First-principles data

| formula | symmetry | case | theory | remark | isotropic part of the zinc-67 hyperfine coupling [MHz] | ⁶⁷Zn dipolar hyperfine coupling T (A∥ = a_iso + 2T) [MHz] |
|---|---|---|---|---|---|---|
| B4 zinc oxide | - | Cu_{Zn}–N_{O} complex, charge -1, spin 1/2, about C3v symmetry, nucleus: Zn with 4 O at 1.95 to 1.98 Å, 3.25 Å from the atom with the most spin, mean of 3 alike | PBEsol on HSE06 geometries | the isotropic part lacks core polarization | 2.69 | 0.61 |
| bixbyite In2O3 | Ia-3 | N on O's site next to Zn on In's site, charge +3, spin 1/2, on the In site with 6 O at a mean 2.19 Å, about C1 symmetry, nucleus: Zn with 1 N at 1.93 Å and 3 O at 1.93 to 1.95 Å, part of the defect, 1.93 Å from the atom with the most spin | HSE06 | the isotropic part lacks core polarization | 15.3 | 4.92 |
| wurtzite AlN | P63mc | Ti on Al's site next to Zn on Al's site, charge -1, spin 1/2, about Cs symmetry, nucleus: Zn with 4 N at 2.00 to 2.05 Å, part of the defect, 2.95 Å from the atom with the most spin | r2SCAN on HSE06 geometries | the isotropic part lacks core polarization | -0.53 | -0.36 |
| diamond cubic silicon | Fd-3m | Zn_{Si}–Cr_{i} complex, charge 0, spin 2, about Cs symmetry, nucleus: Zn with 4 Si at 2.28 to 2.53 Å and 1 Cr at 2.45 Å, part of the defect, 2.45 Å from the atom with the most spin | PBEsol on HSE06 geometries | the isotropic part lacks core polarization | 2.37 | -1.06 |
| anatase (titanium dioxide) | - | Zn_{Ti} defect, charge -1, spin 1/2, about C2v symmetry, nucleus: Zn with 6 O at 2.01 to 2.21 Å, part of the defect, 2.21 Å from the atom with the most spin | HSE06 | this charge is never the stable one; the isotropic part lacks core polarization | -5.87 | -0.55 |
| wurtzite gallium nitride | P63mc | Zn_{Ga}–Zn_{Ga} complex, charge -1, spin 1/2, about Cs symmetry, nucleus: Zn with 4 N at 1.99 to 2.06 Å, part of the defect, 2.06 Å from the atom with the most spin, mean of 2 alike | PBEsol on HSE06 geometries | the isotropic part lacks core polarization | -16.6 | 4.70 |
| InGaZnO4 | P2/m | Mn on Ga's site, Ga and Zn ordered in rows, charge -1, spin 5/2, about Cs symmetry, nucleus: Zn with 4 O at 1.93 to 2.01 Å, 3.33 Å from the atom with the most spin, mean of 2 alike | HSE06 | the isotropic part lacks core polarization | 0.97 | 0.13 |